r2SCAN with HSE06 band edges predicts that the point defect Si_O in cassiterite (tin dioxide) (remark: an unsure finite-size correction; a charge may not be stable) has a ZPL position for electron capture by a center of charge +5 of 1.63 eV, a relaxation energy E_rel (electron capture, initial charge +5) of 0.57 eV, an avg. phonon energy (e⁻ capture at q = +5) of 32 meV, a Huang–Rhys factor (lower bound) for electron capture in the +5 charge state of 17.6, a classical CC-diagram barrier to nonradiative electron trapping by a defect of charge +5 of 0.50 eV and a 300 K emission peak width (FWHM) for capture of a CBM electron by the +5 charge state of 0.43 eV.
r2SCAN with HSE06 band edges predicts that the point defect Au_Ti in PZT 50/50 (R3m) has a ZPL position for electron capture by a center of charge -1 of 2.04 eV, a relaxation energy E_rel (electron capture, initial charge -1) of 1.43 eV and a classical CC-diagram barrier to nonradiative electron trapping by a defect of charge -1 of 0.07 eV.
HSE06 gives the point defect Mo_Ga in AlGaSb2 (P-4m2) (ordered phase of the alloy) a ZPL position for electron capture by a center of charge +1 of 0.62 eV, a relaxation energy E_rel (electron capture, initial charge +1) of 0.15 eV, an avg. phonon energy (e⁻ capture at q = +1) of 19 meV, a Huang–Rhys factor (lower bound) for electron capture in the +1 charge state of 8.1, a classical CC-diagram barrier to nonradiative electron trapping by a defect of charge +1 of 0.36 eV and a free-to-bound emission peak (radiative electron capture, initial q = +1) of 0.47 eV.
DD-RSH-CAM predicts that the point defect Ce_Sc in cubic scandium oxide (8a site, CN = 6 (O), d_avg = 2.12 Å) (remark: not checked against measurements) has a zero-phonon line (ZPL) for hole capture at q = 0 of 4.24 eV, a relaxation energy for hole capture in charge state 0 of 1.33 eV, an average phonon energy for hole capture in charge state 0 of 73 meV, a lower limit on the Huang–Rhys factor for hole capture by a center of charge 0 of 18.2, a classical energy barrier for hole capture by multiphonon emission at charge 0 of 1.60 eV and a free-to-bound emission peak (radiative hole capture, initial q = 0) of 2.91 eV.